Computed values

r2SCAN+rVV10//rev-vdW-DF2 run on CH3C(O)CC(CH)O + O → CH2C(O)CC(CH)O + OH reaction with all species adsorbed on Mo(110) (remark: the same calculation in rev-vdW-DF2 missed its lab check) finished: transition-state energy relative to the separately adsorbed reactants = 1.66 eV
RPBE//rev-vdW-DF2 run on reaction IrCp(CO)2* + O* → IrCp(CO)* + CO2* on Ir(211) (remark: a pose with a barely broken bond is lower; a lower path, on which other bonds change too, may exist; only an estimate, as no saddle converged) finished: transition-state energy relative to the separately adsorbed reactants = 1.92 eV
rev-vdW-DF2 run on reaction Ru(EtCp)2* + H* → Ru(EtCp)* + EtCpH* on Ru(0001) precovered with 5.0 H per nm², 1.59 nm² cell, EtCpH: 1-ethylcyclopentadiene (remark: this method missed its lab check on clean surfaces' barriers; the search may have missed a lower arrangement of the layer; only an estimate, as no saddle converged) finished: transition-state energy relative to the separately adsorbed reactants = 1.94 eV
r2SCAN+rVV10//rev-vdW-DF2 run on reaction of adsorbed NH3 with adsorbed O to give adsorbed NH2 and adsorbed OH on Rh(111) pre-covered with 9.9 O atoms per nm², 1.01 nm² cell (remark: the same calculation in rev-vdW-DF2 missed its lab check on clean surfaces' barriers; the layer rearranges into a higher form than its reference, and a lower one may exist; the search may have missed a lower arrangement of the layer; the slab's lower magnetic state isn't used) finished: transition-state energy relative to the separately adsorbed reactants = 1.34 eV, Ea of the reverse step, with the products adsorbed apart as the reference = 0.80 eV, difference in gas-referenced transition-state energy between the covered and clean surfaces (covered − clean) = 1.51 eV
optB88-vdW//rev-vdW-DF2 run on reaction Ti(N(CH3)2)2Cl2* + H* → Ti(N(CH3)2)Cl2* + HN(CH3)2* on Al-terminated γ-TiAl(110) (remark: the same calculation in rev-vdW-DF2 missed its lab check) finished: transition-state energy relative to the separately adsorbed reactants = 1.65 eV